With transition-state theory on rev-vdW-DF2//r²SCAN+rVV10 (no better than guessing on published processes), we obtain for the initial uptake of tricarbonyl(trimethylenemethane)ruthenium after the inhibitor acetylacetone (enol) (100 Pa; a full layer wherever it stays) on bare Pt(111) surface relative to amorphous SiO2 with 4.1 OH nm⁻² (precursor pressure of 10 Pa) (remark: this method missed its lab check on sticking probabilities; first steps on ideal surfaces, not a film's selectivity; one patch of a glass that a learned potential made; the reference surface relaxed to a lower form; the slab has a lower form; this approach missed its lab check on selectivity; uptake on Pt(111) may be too high) a log10 of the uptake rate ratio of Pt(111) to SiO2 at 150 °C of -12.8.